compound & case & functional & remark & segregation energy from a substitutional site in bulk Cu (negative if bound) [eV] \\
\hline
chromium impurity at the CSL Σ3 (112)[1$\bar{1}$0] symmetric tilt boundary in face-centred cubic copper & on the Cu site under the strongest compression, 1 solute/0.63 nm² & r2SCAN & this method missed its lab check & 0.24 \\